Relaxed structures from a DFT study of the gas-phase oxidative addition Co(CH2CHCH2)(CO)2 + NH3 → CoH(CH2CHCH2)(NH2)(CO)2

They can include metastable forms and fragments. Learned potentials proposed many of the starting structures.

A free molecule (5 C, 1 Co, 8 H, 1 N and 2 O atoms, singlet), relaxed in ωB97X-D3(BJ):
17
pbc="F F F"
Co 0.445 -0.237 -0.146
C -1.505 -0.154 -0.869
H -1.804 -0.689 -1.776
H -2.028 -0.391 0.059
C -0.849 1.083 -1.011
H -0.57 1.424 -2.013
C -0.25 1.695 0.11
H -0.719 1.604 1.092
H 0.399 2.56 -0.057
C 0.569 -1.959 -0.592
O 0.63 -3.057 -0.88
C 2.02 0.164 0.583
O 3.011 0.434 1.07
H 1.132 -0.005 -1.441
N -0.357 -0.625 1.64
H -0.337 -1.622 1.847
H 0.213 -0.225 2.384
